Simulation summary

| compound | space group | functional | remark | result |
|---|---|---|---|---|
| CsLu4In5 | P4/mmm, No. 123 | GGA-PBE | - | mass per unit volume 8.15 g/cm3; signed distance to the hull of all other phases (positive above) 47 meV per atom; atomisation energy per atom 3.19 eV/atom; density of states at the Fermi level 0.57 per eV per atom |
| Mg2Hf3Pd2 | I4/mmm, No. 139 | r²SCAN | - | E_form -0.4 eV/atom |
| AgCdInS3 | R3m, No. 160 | r²SCAN | - | calculated smallest direct band-gap energy E_g,dir 0.82 eV |
| TiN/AlN (9 ML)/GaN at +0% strain with In in channel monolayer 4 | - | LDA | planes in order from the GaN | 2DEG sheet density 19.3 10¹²/cm²; minimum nitride-plane buckling 0.55 Å; depth of the 2DEG in the channel 7.50 Å; energy splitting between quantized subbands 1.01 eV |
| alpha-Sr3(PO4)2 | R-3m | r2SCAN+rVV10 | - | calculated smallest direct band-gap energy E_g,dir 6.63 eV |
| Pt/Ru/BaZrO3 (BO2 termination, ε = +0%, Ca-modified oxide surface) | - | PBEsol | - | ideal work of separation 3.16 J/m2 |
| Y2PCl2 | R-3m, No. 166 | rev-vdW-DF2 | - | magnetic moment 0.0 μ_B/atom |
| CaGaGeH | P3m1 | HSE | - | calculated electronic band gap 0.9 eV |